[HSE06] monoclinic Tl2GdP2S7 in No. 12: calculated direct band gap = 3.00 eV, calculated band gap including spin-orbit coupling = 2.96 eV
[HSE06] monoclinic RbMo2O2F9 in No. 13: calculated direct band gap = 5.46 eV, calculated band gap including spin-orbit coupling = 5.44 eV
[HSE06] triclinic Ta2Se9 in No. 2: calculated direct band gap = 1.27 eV, calculated band gap including spin-orbit coupling = 1.20 eV, calculated minimum direct band gap with spin-orbit coupling = 1.26 eV
[HSE06] WTeSe in P-3m1: calculated direct band gap = 0.85 eV, calculated band gap including spin-orbit coupling = 0.58 eV, calculated minimum direct band gap with spin-orbit coupling = 0.58 eV
[HSE06] triclinic C8H11BF4N6O2 in No. 2: calculated direct band gap = 4.09 eV, calculated band gap including spin-orbit coupling = 4.07 eV
[HSE06] CuSeO4 in C2/c: calculated direct band gap = 4.50 eV
[GW (G₀W₀@r2SCAN)] HgCd3Te4 in I-42m: calculated direct band gap = 1.27 eV, quasiparticle renormalization factor Z at the VBM = 0.76, spectral weight of the quasiparticle peak at the CBM = 0.78, calculated band gap including spin-orbit coupling = 1.02 eV, calculated minimum direct band gap with spin-orbit coupling = 1.02 eV [experiment: Cd0.75Hg0.25Te (alloy, F-43m): optical gap = 1.15 eV (film, electrodeposited as x = 0.72, annealed at 300 C with Hg loss, optical absorption)]
[HSE06] tetragonal RbBr2F in No. 123: calculated direct band gap = 2.89 eV, calculated band gap including spin-orbit coupling = 2.71 eV